Crystal & System & Theory & Remark & Angular deviation from ⟨111⟩ of the motion of the phosphorus atom in the defect [degrees] \\
\hline
InP & P$_{i}$, charge -1, C2 symmetry, local vibrational mode: the 3rd highest of 4 found about its light atoms, in a phonon gap & r2SCAN & may depend on the cell's size and k-points & 6 \\